compound & symmetry & case & functional & remark & formation enthalpy [eV] \\
\hline
tetragonal Pd$_{9}$TiMg$_{2}$ & No. 123 & neutral palladium antisite on the magnesium site, supercell size: 48 atoms, reference: pure elements & PET-OMAD-S (machine-learned potential) & - & 1.72 \\
trigonal Al$_{3}$MnSc$_{3}$Si$_{2}$ & No. 157 & neutral silicon antisite on the aluminum site, supercell size: 27 atoms, reference: pure elements & r²SCAN & not the ground state & 0.12 \\
Y6As2PS3 & P-1 & neutral As vacancy, 36-atom cell, from the pure elements & r2SCAN-L & doubtful: it includes the strain energy of another functional's geometry & 3.91 \\
tetragonal Al$_{4}$Ni$_{2}$CoTi & No. 123 & neutral hydrogen interstitial, supercell size: 32 atoms, reference: pure elements & HSE06 & doubtful: it includes the strain energy of another functional's geometry & 0.11 \\
tetragonal NbTiBa$_{2}$O$_{6}$ & No. 123 & neutral oxygen vacancy (next to 2 Ti), supercell size: 30 atoms, reference: pure elements & MACE-MPA-0 (machine-learned potential) & - & 5.67 \\
Al3MnY3Ge2 & P-62m & neutral Y antisite on the Al site, 27-atom cell, chemical potentials of the pure elements & PET-OMat-S (machine-learned potential) & not the ground state & 1.15 \\
tetragonal IrNaRb$_{2}$Cl$_{6}$ & No. 87 & neutral chlorine vacancy (6-fold site), supercell size: 30 atoms, reference: pure elements & LDA & - & 3.77 \\
Ba2Pt4NiGe3 & P-4m2 & neutral Ge vacancy (4-fold site), 30-atom cell, from the pure elements & MACE-MPA-0 (machine-learned potential) & - & 1.29 \\
tetragonal GaCo$_{2}$Cr & No. 123 & neutral hydrogen interstitial, supercell size: 32 atoms, reference: pure elements & PBEsol & - & -0.16 \\
Y8As4P3S & R-3m & neutral Y vacancy (next to 3 As, 2 P and 1 S), 32-atom cell, from the pure elements & r2SCAN+SOC & doubtful: it includes the strain energy of another functional's geometry & 5.79 \\
tetragonal Ga$_{6}$PAs$_{5}$ & No. 115 & neutral gallium vacancy (site 3 of 3), supercell size: 24 atoms, reference: pure elements & LDA & doubtful: it includes the strain energy of another functional's geometry & 3.81 \\
monoclinic Zn$_{2}$Pt$_{7}$Ca$_{3}$ & No. 12 & neutral platinum vacancy (7-fold site), supercell size: 36 atoms, reference: pure elements & r²SCAN & - & 2.03 \\
hexagonal Al$_{3}$FeTi$_{2}$ & No. 194 & neutral titanium vacancy, supercell size: 36 atoms, reference: pure elements & MACE-MPA-0 (machine-learned potential) & - & 2.27 \\
trigonal GeSi$_{3}$C$_{3}$Sn & No. 156 & neutral tin vacancy (site 1 of 2), supercell size: 48 atoms, reference: pure elements & HSE06 & doubtful: it includes the strain energy of another functional's geometry & 4.49 \\
RaB2PbO6 & R-3 & neutral B vacancy, 30-atom cell, from the pure elements & PBEsol & - & 10.05 \\
Mg4ZrNb3N8 & R-3m & neutral Nb vacancy, 32-atom cell, from the pure elements & r²SCAN & - & 4.55 \\
monoclinic Ge$_{3}$Si & No. 6 & neutral germanium vacancy (site 3 of 12), 64-atom host supercell, Si-rich regime & PBEsol & doubtful & 2.58 \\
cubic InCuPtHf & No. 216 & neutral hafnium vacancy, supercell size: 32 atoms, reference: pure elements & MACE-MPA-0 (machine-learned potential) & - & 0.93 \\
trigonal Ga$_{4}$Co$_{2}$Hf$_{3}$ & No. 143 & neutral hafnium antisite on the gallium site (12-fold site), supercell size: 27 atoms, reference: pure elements & r2SCAN+rVV10 & doubtful: it includes the strain energy of another functional's geometry & 1.02 \\
monoclinic TiHfSe$_{3}$Te & No. 6 & neutral hafnium vacancy, supercell size: 24 atoms, reference: pure elements & PET-OMAD-S (machine-learned potential) & doubtful: it includes the strain energy of another functional's geometry & 5.44 \\
hexagonal NbW$_{2}$TiSe$_{8}$ & No. 187 & neutral niobium antisite on the tungsten site, supercell size: 36 atoms, reference: pure elements & HSE06 & doubtful: it includes the strain energy of another functional's geometry & -1.09 \\
tetragonal BiPt$_{9}$Hf$_{2}$ & No. 123 & neutral platinum vacancy (site 1 of 4), supercell size: 24 atoms, reference: pure elements & HSE06 & doubtful: it includes the strain energy of another functional's geometry & 0.74 \\
MgIn4Ga4 & I4/mmm & neutral H interstitial, 27-atom cell, from the pure elements & PET-OMat-S (machine-learned potential) & doubtful: it relaxed to a cell whose proportions differ from the given one's by over 8% & 0.86 \\
rhombohedral TiVCN & No. 160 & neutral carbon vacancy (next to 6 V), supercell size: 32 atoms, reference: pure elements & vdW-DF3-opt1 & doubtful: it includes the strain energy of another functional's geometry & -0.08 \\
triclinic MoLiS$_{2}$ & No. 2 & neutral sulfur vacancy (site 2 of 4), supercell size: 32 atoms, reference: pure elements & LDA & doubtful: it includes the strain energy of another functional's geometry & 4.34 \\
tetragonal NiPtNb$_{2}$ & No. 139 & neutral niobium vacancy, supercell size: 36 atoms, reference: pure elements & MS-B86bl & doubtful: it includes the strain energy of another functional's geometry & 2.39 \\
rhombohedral Al$_{9}$CaSr$_{2}$ & No. 166 & neutral aluminum vacancy (site 1 of 3), supercell size: 48 atoms, reference: pure elements & PBEsol & doubtful & 1.17 \\
trigonal AlGa$_{3}$As$_{4}$ & No. 156 & neutral aluminum antisite on the gallium site (site 3 of 6), supercell size: 48 atoms, reference: pure elements & HSE06 & doubtful: it includes the strain energy of another functional's geometry & -0.33 \\
tetragonal Pd$_{9}$Zr$_{2}$Y & No. 123 & neutral palladium vacancy (site 2 of 4), supercell size: 24 atoms, reference: pure elements & HSE06 & doubtful: it includes the strain energy of another functional's geometry & 2.56 \\
cubic Bi$_{4}$Ba$_{3}$O$_{12}$ & No. 204 & neutral barium vacancy, supercell size: 38 atoms, reference: pure elements & r²SCAN & doubtful & 8.45 \\
hexagonal Zr$_{5}$Ge$_{3}$N & No. 193 & neutral zirconium antisite on the germanium site, supercell size: 36 atoms, reference: pure elements & r²SCAN & - & 3.71 \\
double perovskite InOsCa$_{2}$O$_{6}$ & - & neutral calcium vacancy, supercell size: 40 atoms, reference: pure elements & PBEsol & not the ground state & 5.87 \\